DFT results

Sc<sub>2</sub>ZrNi<sub>2</sub> in R-3; r²SCAN; formation energy per atom: -0.33 eV/atom
TmCuSi in P63/mmc; r²SCAN; formation energy per atom: -0.73 eV/atom
4H-SiC, doped with 10^18.5 cm⁻³ Al, grown at 1800 °C with anion share 1; HSE06 defect energies in mass action; log10 p (cm^-3): 17.41; log₁₀(compensating charge density/cm⁻³): 13.12; log₁₀ solid solubility (cm⁻³): 19.80; dopant supersaturation: -1.00 eV
Al<sub>4</sub>AsSb<sub>3</sub> on −1%-strained AlGaSb<sub>2</sub> (anion first); PBEsol; barrier layer strain (absolute value): 0.603 %
zirconium silicon telluride (ZrSiTe) in I4/mmm; r²SCAN; density: 5.76 g/cm^3; energy relative to the most stable decomposition products: 62 meV atom⁻¹; cohesive energy: 5.04 eV/atom; N(E<sub>F</sub>): 0.11 per eV per atom; vs experiment: ZrSiTe (tetragonal, P4/nmm): density 6.309 g/cm³ (X-ray density from lattice parameters)
AgMgVO<sub>4</sub> in Pnma; r²SCANh; volume per atom: 11.9 A^3/atom
Li<sub>3</sub>CdTaO<sub>5</sub> in P-1; r²SCAN+rVV10; formation energy per atom: -2.37 eV/atom
Si–Si(O) dimer capped with Cl at each end under an applied strain of −1%; VASP (PBE, initial state); Si 2p XPS shift of the left-hand atom: 0.53 eV; ΔE<sub>B</sub>(Si 2p) of the right atom: 0.88 eV